r2SCAN predicts that monoclinic Ca2 O6 Rh1 Zr1 [P2₁/c] has a magnetic moment of 0.10 Bohr magnetons per atom. r²SCAN+U gives CoP4O12 [P21] a magnetic moment of 0.00 Bohr magnetons per atom. r2SCAN gives tetragonal Mn2 Pt9 Ta1 [P4/mmm] a magnetic moment of 0.82 Bohr magnetons per atom. r²SCAN+rVV10 gives tetragonal Cl4 F1 U1 [I4/m] a magnetic moment of 0.00 Bohr magnetons per atom. r²SCAN+U predicts that cubic Eu2 Gd1 O6 U1 [Fm-3m] has a magnetic moment of 2.20 Bohr magnetons per atom. r²SCAN+U predicts that trigonal Ba1 F6 Mn2 [P-31m] has a magnetic moment of 1.11 Bohr magnetons per atom. r²SCAN+U predicts that monoclinic Cr1 F1 Fe1 O4 [C2/c] has a magnetic moment of 0.00 Bohr magnetons per atom. r2SCAN predicts that hexagonal Am2 Ge1 [P-62m] has a magnetic moment of 4.67 Bohr magnetons per atom. r²SCAN+rVV10 gives KIn2NpCl6 [R3] a magnetic moment of 0.40 Bohr magnetons per atom. r²SCAN+rVV10 gives triclinic Br1 Cl6 Rb1 Ru1 [P1] a magnetic moment of 0.00 Bohr magnetons per atom. r²SCAN+U predicts that monoclinic As1 Ca2 Mn1 O6 [P2₁/m] has a magnetic moment of 0.00 Bohr magnetons per atom. r2SCAN gives orthorhombic Fe2 Pd1 Zr6 [Immm] a magnetic moment of 0.07 Bohr magnetons per atom. r²SCAN+U gives rhombohedral lanthanum orthochromite [R-3c] a magnetic moment of 0.00 Bohr magnetons per atom. r2SCAN predicts that tetragonal Cu1 In1 S8 V4 [I-4m2] has a magnetic moment of 0.00 Bohr magnetons per atom. r2SCAN gives Rb2Pd2US4 [C2/m] a magnetic moment of 0.00 Bohr magnetons per atom. r²SCAN+U+rVV10 predicts that KNiFe2Br8 [P1] has a magnetic moment of 0.58 Bohr magnetons per atom.